Calculations on one Sr atom on free-standing monolayer h-BN with a four-atom hole (one N and its three neighbours) with RPBE on r2SCAN+rVV10 geometries (remark: the same calculation in r2SCAN+rVV10 missed its lab check) yield a binding energy (at its deepest site, against the free atom, positive if bound) of 6.64 eV, an energy relative to the free atom (at the transition state for passing through) of -6.57 eV, an energy relative to an adatom on the pristine sheet (at its deepest site) of -6.78 eV and an energy relative to an adatom on the pristine sheet (at the transition state for passing through) of -6.71 eV.

Calculations on the gas-phase reaction Al(NMe2)2(OH) → Al(NMe2)(OH) + NMe2 with a collision-limit estimate on ωB97M(2)//PBE0-D3(BJ) (remark: not checked against measurements) yield a log10 of an upper bound on the high-pressure rate constant in s⁻¹ (200 °C) of -22.3, a log10 of an upper bound on the high-pressure rate constant in s⁻¹ (300 °C) of -15.0 and a log10 of an upper bound on the high-pressure rate constant in s⁻¹ (400 °C) of -9.9.

Calculations on a parallel bilayer of PtSe2 sliding from AbC AbC to AbC BcA stacking (sites lettered from the bottom, anions in capitals) with optB86b-vdW (remark: not checked against measurements) yield a lattice constant (fixed at the lone layer's) of 3.710 Å.

Calculations on the gas-phase reaction Sn(OMe)2 → Sn(OMe) + OMe with PBE0-D3(BJ) (remark: not checked against measurements) yield a bond dissociation enthalpy at 298 K of 322.8 kJ/mol and a reaction entropy at 298 K and 1 bar of 159 J/(mol K).

Calculations on dicobalt hexacarbonyl tert-butylacetylene adsorbed on Si(110), with one H on each top Si atom (coverage 0.60 per nm², intact) with RPBE-D3//r2SCAN+rVV10 (remark: not checked against measurements) yield an adsorption energy (negative if bound) of -0.63 eV.

Calculations on rutile TiO2 with 2 Al for Ti and 1 O vacancy in 8 formula units (lowest arrangement found, (001) film at +1% biaxial strain, space group Cm, the ideal rutile cell's axes a ≤ b) with PBEsol on r2SCAN+rVV10 geometries (remark: not checked against measurements) yield a mean Born effective charge of Al along a of 3.44 e, a mean Born effective charge of Al along b of 3.44 e, a mean Born effective charge of Al along c of 3.52 e, a mean Born effective charge of Ti along a of 5.09 e, a mean Born effective charge of Ti along b of 5.09 e and a mean Born effective charge of Ti along c of 6.37 e.

With GGA-PBEsol, we obtain for a single Rh adatom on the Rh_0.75Al_0.25 surface alloy on Rh(111) (alloyed in the top layer only) (remark: the added element's arrangement is assumed) a distance to the nearest Al atom (at its lowest site) of 2.35 Å, a height above the clean surface's outermost atom (at its lowest site) of 1.73 Å, a Bader charge (at its lowest site) of -0.48 e and a magnitude of its Hirshfeld spin moment (at its lowest site) of 0.00 μB.

With r2SCAN + Boltzmann transport with a constant mean free path, we obtain for rhombohedral LaIr₃ (space group #166) (r2SCAN structure) (remark: this method missed its lab check) an ordinary weak-field Hall coefficient at 295 K (negative if electron-like) (field along a) of 1.31 ×10⁻¹⁰ m³/C, an ordinary weak-field Hall coefficient at 295 K (negative if electron-like) (field along c) of 2.25 ×10⁻¹⁰ m³/C and an ordinary weak-field Hall coefficient at 295 K (negative if electron-like) (averaged over directions) of 1.62 ×10⁻¹⁰ m³/C.

With transition-state theory on optB88-vdW//r2SCAN+rVV10, we obtain for the reaction RuO4 → RuO3* + O* at a full inhibitor layer of bis(dimethylamino)dimethylsilane (bound by SiMe2(NMe2)2 → SiC6H17N2* + ½ H2; 1.9 per nm²) on bare Ru(0001) surface (1.57 nm² cell, gas at 10 Pa) (remark: not checked against measurements; from a constrained structure, not a true saddle; other bonds change too; the inhibitors move aside, over an unknown barrier; with estimated vibrations) a log10 of the reverse rate constant in s⁻¹ (250 °C) of -0.9.

With r2SCAN+rVV10, we obtain for CoCp(CO)2 adsorbed on TiN(111), with a full layer of NH in the places of the next N (coverage 1.08 per nm², intact) (remark: an idealized termination) a deformation energy of the surface of 0.04 eV, a deformation energy of the adsorbate of 0.00 eV, an interaction energy of the deformed adsorbate and surface of -0.66 eV and a nonlocal dispersion term of the adsorption energy of -0.45 eV.

With HISS, we obtain for a Si dangling bond (backed by three Si, a model of the Pb1 centre) with P in place of the Si near the interface of Si₄O₅N₂/Si(001) (1.1 Å into the Si from interface 2) (remark: one site in one model; not checked against measurements) a passivation reaction energy (negative if exothermic) exchanging atoms with black P and Si (Fermi level at mid-gap of Si) of -1.57 eV.

Calculations on the aqueous cleavage of the Si-O bond of Si(OH)2-O in the ring Si(OH)2O(Si(OH)2O) (a cluster model of strained SiO2) by water (3 further explicit waters, in pure water, associative path) with r2SCAN-D4/SMD//B3LYP-D4 (remark: this method missed its lab check) yield a Gibbs energy barrier at 25 °C (largest rise from the reactants or any minimum reached first) of 18.2 kJ/mol and a log10 of the Eyring rate per bond in s⁻¹ (25 °C, in pure water) of 9.6.

With r2SCAN+rVV10, we obtain for the reaction Ti-O + H2O → Ti-OH + H-O of one molecule with one Ti-O bond in a-SrTiO₃ (at one 1.76 Å bond picked for a low transition state, with the attacked Ti bonded to 5 O, and the leaving O to 1 Ti and 2 Sr at angles of 96° and 141° to the bond, in the product) (remark: a learned potential made the glass; other bonds change too; the attacked bond doesn't fully break) a Bader charge of the attacked Ti of 2.28 e, a Bader charge of the leaving O of -1.34 e, a Bader charge of the molecule's O of -1.38 e and a Bader charge of the transferred H of 0.60 e.

With HSE, we obtain for Si on Hf's site in HfZrO4 (space group Pc) (an ordered alloy, in its lowest form at each charge) (remark: the supercell may bias an open shell's anisotropy; not checked against measurements) a transition level above the valence band top at a hydrostatic volume change of -1.5% (0/-1) of 4.849 eV, a transition level above the valence band top at a hydrostatic volume change of +1.5% (0/-1) of 4.991 eV, a transition level above the valence band top at -2% biaxial strain in the (001) plane (0/-1) of 4.759 eV, a transition level above the valence band top at +2% biaxial strain in the (001) plane (0/-1) of 5.058 eV, a transition level above the valence band top at -1% strain under uniaxial stress along [100] (0/-1) of 4.856 eV and a transition level above the valence band top at +1% strain under uniaxial stress along [100] (0/-1) of 4.991 eV.

With transition-state theory on r2SCAN+rVV10, we obtain for the reaction O-H* + Ru(tmm)(CO)3 → O-Ru(CO)3(tmm·H)* (Ru(tmm)(CO)3 = tricarbonyl(trimethylenemethane)ruthenium) at a full inhibitor layer of aniline (bound by aniline + OH* → C6H6N* + H2O; 3.9 per nm²), less one molecule per cell, on amorphous Ta₂O₅ surface with an OH density of 4.7 nm⁻² (1.27 nm² cell, gas at 10 Pa) (remark: not checked against measurements; one patch of a glass that a learned potential made; the slab has a lower form; with estimated vibrations) a Arrhenius activation energy of the reaction from the adsorbed state (250 °C) of 1.15 eV, a log10 of the prefactor of the reaction from the adsorbed state in s⁻¹ (250 °C) of 12.3, a log10 of the rate constant of the reaction from the adsorbed state in s⁻¹ (250 °C) of 1.2, a log10 of the reverse rate constant in s⁻¹ (250 °C) of 2.1 and a log10 of the forward rate per site in s⁻¹, ignoring the reverse reaction (250 °C) of -7.2.

Calculations on interstitial C at the Σ9 (114)[1-10] symmetric tilt grain boundary in bcc W (one C atom per 0.21 nm² of boundary, pulled along its normal at 0 K with the lateral lattice held, 34-site bicrystal 4.5 Å across at its narrowest with boundaries 13 Å apart, strain counted from the clean bicrystal's length, tension positive) with r²SCAN yield a normal stress (at 16.5% strain) of 42.9 GPa.

Calculations on MoONCl adsorbed on Mo/N-terminated β-Mo2N(001) with rev-vdW-DF2 (remark: this method missed its lab check) yield a formation energy (against Mo(s), HCl(g), NH3(g), H2O(g) and H2(g)) of -2.66 eV.

Calculations on the etch step (*N)2(*NH)Si(SH) + HF(g) + H2O(g) → (*N)2(*NH)SiF + H2O(g) + H2S(g) (HF replacing SH, with H2O as the proton's relay) on (0001)-oriented β-Si₃N₄ covered by NH₂ and NH species at respective areal densities of 6.0 and 6.0 per nm² (1.50 nm² cell) with HSE06-D3(BJ)//r2SCAN+rVV10 (remark: r2SCAN+rVV10 missed its lab check on barriers; a barrierless path may exist; a higher saddle may lie on the way) yield a transition-state energy (relative to the separated reactants) of 0.76 eV and a reverse barrier (from the adsorbed products) of 2.13 eV.

Calculations on a stack of MoS2, WS2 and WS2 (bottom to top) in AbA BcB CaC stacking (sites lettered from the bottom, anions in capitals, strained to a common lattice) with rev-vdW-DF2 (remark: not checked against measurements) yield a spacing between the facing atomic planes of layers 1 and 2 (from the bottom) of 3.036 Å and a spacing between the facing atomic planes of layers 2 and 3 (from the bottom) of 3.049 Å.

Calculations on amorphous In₂O₃ with one O atom replaced by Cl (at an O site originally bonded to In at 2.09 Å, In at 2.14 Å, In at 2.17 Å) with HSE06 (relaxed in HSE06) (remark: a learned potential made the glass; not checked against measurements; one site in one model) yield a reaction energy of filling the O vacancy (negative if favourable) (from ½Cl2, charge +2 when empty and +1 when filled, Fermi level at the conduction band minimum) of -0.77 eV.

Calculations on Ti-doped polar orthorhombic Hf₀.₅Zr₀.₅O₂ (Pca2₁) with Ti on 6.25% of cation sites ((111) film at -3% biaxial strain, one quasi-random Hf15Zr15Ti2O64 cell, uniform polarization reversal through the tetragonal structure) with HSE06 on r2SCAN+rVV10 geometries (remark: not checked against measurements) yield a switching barrier of 17.7 meV per formula unit.

Calculations on gas-phase CHBrI₂ fragmenting into CHBrI and atomic iodine with CCSD(T)//ωB97X-D3(BJ) (remark: not checked against measurements) yield a bond dissociation energy at 0 K of 1.88 eV.

Calculations on the gas-phase dissociation BH2(NCO) → BH(NCO) + H with r2SCAN-D4//ωB97X-D3(BJ) (remark: not checked against measurements) yield a bond dissociation energy at 0 K of 4.11 eV.

With HSE06 (partly with r2SCAN force constants) + T-matrix and Boltzmann transport, we obtain for a vacancy on Ga's site in ZB GaAs (charge -3, no free-carrier scattering, 1e20 defects/cm³) (remark: the same calculation in r2SCAN missed its lab check on dopants that give free carriers; the defect's scattering is probably a little low; the change in the bonds probably reaches beyond the atoms calculated; from a small supercell, whose images affect the defect strongly; a lower structure may have been missed; this charge state may not be the stable one) a lattice thermal conductivity at 200 K of 25.5 W/(m K), a lattice thermal conductivity at 400 K of 15.9 W/(m K) and a lattice thermal conductivity at 600 K of 11.8 W/(m K).